Calculated properties

## HfCaO$_2$Te in I4mm, (100) slab, t$_{film}$ = 5.7 Å
DFT-r2SCAN results
remark: doubtful: it includes the strain energy of another functional's geometry
γ$_{surf}$: 1.36 J m-2

## ordered CdAs$_{0.5}$P$_{1.5}$ in C2, Ag$_{Cd}$, 1 out of 8
PET-OMAD-S (machine-learned potential) results
substitutional energy: 0.36 eV

## KInTe2 in I4/mcm, (101) surface, 5.7 Å film
DFT-PBE results
valence band maximum below the vacuum level: 4.48 eV

## magnesium silicon nitride in P3m1, (11-20) slab, t$_{film}$ = 4.7 Å
DFT-PBE results
valence band maximum below the vacuum level: 5.11 eV